DFT results

| Crystal | Space group | Case | Functional | Remark | Result |
|---|---|---|---|---|---|
| ordinary In–O bond in the vicinity of the interface of amorphous Al2O3 on amorphous InGaZnO4 | - | 2.0 Å into the amorphous InGaZnO4 from interface 1, total charge 0, reaction: among the atoms of In-O + HF, a step that breaks In-O, In-O, In-O, In-O, Zn-O, O-Al and O-H and forms In-O, In-O, In-F, In-O, O-Al, O-Al and O-H | r²SCAN + harmonic transition-state theory | one path at one site in one model; a more direct path may be much lower; only H's modes are counted; no tunnelling; not checked against measurements | forward kinetic isotope effect, k_H/k_D, at 125 °C 1.8; forward kinetic isotope effect, k_H/k_D, at 400 °C 1.5; k_r,H/k_r,D at 125 °C 1.9; k_r,H/k_r,D at 400 °C 1.6 |
| clean (001) surface of C54-TiSi2 | - | HfCl4 adsorbed on a full inhibitor layer of butanal (bound by butanal → C4H7O* + H*; 3.8 per nm²), 1.57 nm² supercell, gas pressure 10 Pa | transition-state theory on optB88-vdW//r²SCAN+rVV10 | not checked against measurements; the inhibitors move aside, over an unknown barrier; the slab has a lower form; with estimated vibrations | common logarithm of the fraction of sites occupied by the intact molecule at equilibrium at 250 °C, disregarding reactions -0.1 |
| rhombohedral LN | R3c, No. 161 | Cl at the O position | r²SCAN with HSE06 band edges + a polaron self-interaction correction | the host's gap is unsure; this method missed its lab check | (+1/0) CTL above the VBM 4.32 eV; (+1/0) CTL below the CBM 0.71 eV |
| perovskite CaTiO3 with 1 Hf for Ti in 8 formula units | - | stress-free, space group P1, pseudocubic axes a ≤ b ≤ c | r²SCAN+rVV10 | not checked against measurements | lattice constant a 3.824 angstrom; b-axis length 3.837 angstrom; lattice constant c 3.840 angstrom; V_cell/Z 56.34 Å^3; average cation–anion–cation bond angle between linked octahedra 152.9 deg; maximum deviation of the cell angles from 90° 1.1 deg |
| dissociation of adsorbed SiH2OC(CH3)(CHC(CH3)(O)) into acac* and SiH2* on Mo(111) | - | acac: acetylacetonate | optB88-vdW//rev-vdW-DF2 | not checked against measurements | energy change of the surface reaction, each species adsorbed on its own -0.41 eV |
| clean GaAs(111)B-2×2 | - | neutral P atom on As's site, 1.66 nm² cell | ωB97M-V//r²SCAN+rVV10 | r2SCAN+rVV10 missed its lab check | segregation energy from the fifth atomic layer to an adatom's place (negative if favourable) 0.24 eV; segregation energy from the fifth atomic layer to the top atomic layer (a site that bears an adatom) (negative if favourable) 0.05 eV; segregation energy from the fifth atomic layer to the top atomic layer (a threefold site) (negative if favourable) 0.17 eV; ΔE_seg from the 5th to the 3rd atomic layer (negative favours segregation) -0.08 eV |
| gaseous PtI⁺ | - | cation of: platinum monoiodide | ωB97M-V//ωB97X-D3(BJ) | the ion may have a lower form | ground-state multiplicity 3 |
| amorphous InGaZnO4 (cooled at 270 K/ps) | - | O atom (neighbours Zn at 1.89 Å (which has 4 O), Zn at 1.95 Å (5 O), In at 2.02 Å (5 O); 3.09 Å from the defect) at an O vacancy (charge +2; the missing O was bonded to 1 In, 1 Ga and 2 Zn; nearest metals In at 2.4 Å, Zn at 2.4 Å, Ga at 2.6 Å, Zn at 3.0 Å and Zn at 3.2 Å) | LAK with a full core hole on r²SCAN geometries | such values missed their lab check; a learned potential made the glass | chemical shift of the O K absorption edge onset vs. the same atom with the defect absent -0.42 eV; centre-of-gravity shift of the O K-edge absorption spectrum with respect to the same atom in the defect-free cell -0.17 eV |
| the reaction CH3NC(CH3)O* → CH3C(O)NCH2* + H* on Rh(111) | - | - | r²SCAN+rVV10//rev-vdW-DF2 | not checked against measurements; the slab's lower magnetic state isn't used | energy change of the surface reaction, each species adsorbed on its own -0.27 eV |
| MoO2Cl2 adsorbed on Co(0001) precovered with 1 ML H in fcc hollows | - | molecular adsorption, coverage 1.19 nm⁻² | r²SCAN+rVV10 | not checked against measurements | E_ads (negative for stable adsorption) -0.46 eV |
| fourth transition state in the aqueous cleavage of the Si-N bond of Si(NH2)2F-NH2 (a cluster model of silicon nitride) by OH⁻ | - | 3 further explicit waters, etchant at 1 mol/L, associative path; at this point: Si-N breaks | B3LYP-D4/C-PCM | - | Si–N distance to the leaving group 2.418 angstrom; imaginary-mode frequency ν_i (magnitude) 165 cm-1 |
| gaseous GaCl2(hfac) | - | hfac: hexafluoroacetylacetonato | PBE0-D3(BJ) | - | Ga-Cl bond length (central atom to ligand) 2.112 angstrom; Ga-O bond length (central atom to ligand) 1.916 angstrom; partial charge on the central Ga from IAO population analysis 0.98 e; Bader charge of the central Ga atom 1.80 e |
| vapor-phase abstraction reaction of Al(CH3)3 with hydrogen atoms producing Al(CH2)(CH3)2 and H2 | - | - | r²SCAN-D4//ωB97X-D3(BJ) | the same calculation in ωB97M-V missed its lab check on activation energies | Δ‡H at 298 K (doublet PES, referenced to separated reactants) -0.6 kJ mol⁻¹ |
| gaseous MoO2Cl(OEt) | - | name: chloro(ethoxo)dioxomolybdenum | CCSD(T)//ωB97X-D3(BJ) | not checked against measurements | vertical ionization energy 11.31 eV; vertical electron affinity 0.81 eV; EA_ad 1.88 eV; negative-ion vertical detachment energy 2.50 eV |
| a free-standing (110) film of 8 cation layers cut from polar orthorhombic (Pca21) Hf0.5Zr0.5O2 | - | polar axis c, Hf and Zr in alternate planes, with 2 H2O taken up on each face per 37 Å² cell | r²SCAN on r²SCAN+rVV10 geometries | not checked against measurements; sensitive to the arrangement of H | absolute difference in E_vac between the top and bottom surfaces 0.13 eV |
| the aqueous cleavage of the Si-O bond of Si(OSiH3)F2-OSiH3 (a cluster model of SiO2) by HF | - | 2 further explicit waters, etchant at 1 mol/L, associative path | PBE0-D3(BJ)/SMD//B3LYP-D4 | this method missed its lab check; in ωB97M-V/SMD it lies below a neighboring minimum, so is no barrier from that side | Gibbs free energy of the second transition state (H transfer) relative to the separated reactants at 25 °C 35.4 kJ mol⁻¹; Gibbs free energy of TS3 (Si-O bond cleavage) relative to the separated reactants at 25 °C 45.8 kJ mol⁻¹ |